compound  space group  case  method  remark  result
gas-phase ion-pair dissociation e⁻ + HO$_{2}$ → OH⁺ + O⁻ + e⁻  -  parent molecule: hydroperoxyl radical  ωB97M-V//ωB97X-D3(BJ)  not checked against measurements  0 K thermochemical limit for the reaction 14.38 eV
HF/hydroxylated m-ZrO$_{2}$(001), bridging OH density 7.5 nm⁻²  -  molecular adsorption, coverage 0.93 nm⁻²  r²SCAN+rVV10  at best metastable, as a reacted form is lower in r2SCAN+rVV10  sum of the net atomic Bader charges over the adsorbate -0.05 e; vacuum-level change caused by the adsorbate 0.11 eV
hydroxylated monoclinic HfO$_{2}$(-111) surface (2.3 terminal OH/nm², 2.3 bridging OH/nm²)  -  N atom (in C6H18N3Zr; bonded to 2 C and Zr) of reacted Zr(NMe2)4 (split into C6H18N3Zr (on Hf and O) and C2H7N (with H from the slab, with no bond to the surface)), adsorbed at a surface density of 0.76 × 10¹⁴ per cm²  PBEsol ΔSCF on r²SCAN+rVV10 geometries  not checked against measurements; other products may be lower  N 1s binding energy shift with respect to N bound to 2 C and one Zr in gas-phase TDMAZr -0.21 eV
Ge–H bond oxidation by peracetic acid (PAA) in water for the GeH(SiH$_{3}$)(OH)-H cluster model of SiGe  -  one-step oxidation pathway at c$_{etchant}$ = 1 M, model with 3 additional explicit H₂O  ωB97M-V/SMD//B3LYP-D4  this method missed its lab check; probably too high, as this functional overestimates saddles with a long O-O bond  Gibbs energy of activation Δ‡G at 25 °C referenced to the separated reactants (Ge–O and H–O bond making, Ge–H and O–O bond breaking) 124.1 kJ/mol
YCuAl  P-62m  r2SCAN structure  LAK + Boltzmann transport with a constant mean free path  the same calculation in r2SCAN missed its lab check  Hall carrier density at 295 K from the absolute value of the average Hall coefficient 4.53 ×10²² cm⁻³; 295 K Hall mobility per nm of MFP 0.934 cm2/V·s
ligand exchange [Zn(H$_{2}$O)$_{6}$]²⁺ + C$_{5}$H$_{7}$O$_{2}$⁻ ⇄ [Zn(C$_{5}$H$_{7}$O$_{2}$)(H$_{2}$O)$_{4}$]⁺ + 2 H$_{2}$O in aqueous medium  -  ligand, in any protonation state: acetylacetonate  PBE0-D3(BJ)/SMD//B3LYP-D4 with no outer waters  the same calculation in ωB97M-V/SMD missed its lab check; the method's mean absolute error on like measurements is 8.8 log units  log10 K$_{assoc}$ at T = 25 °C 13.8
amorphous In-Zn oxide (In:Zn = 5:1)  -  O atom (bonded to 3 In and 1 Zn at 1.88 to 2.33 Å), defect-free, quenched sample 1  HSE06 on r²SCAN geometries  such values missed their lab check; a learned potential made the glass  oxygen-17 quadrupolar coupling C_Q 3.97 MHz
dimerized Si(100) (2×1) with a monolayer of Cl, one on each dimer atom  -  C atom (in C3H6O; bonded to 3 H and C; one of 2 alike) of reacted acetone (inserted into a surface Si-Si bond), adsorbed at a surface density of 0.85 × 10¹⁴ per cm²  r²SCAN on r²SCAN+rVV10 geometries  other products may be lower  Bader charge on C in the ground state 0.00 e; final-state Bader charge of C, including the core-hole charge -1.14 e; gain in QTAIM electron population of the adsorbate due to the core hole (exaggerates the charge transfer) 0.24; CLS_max − CLS_min for C 1s over like atoms (initial state) 0.18 eV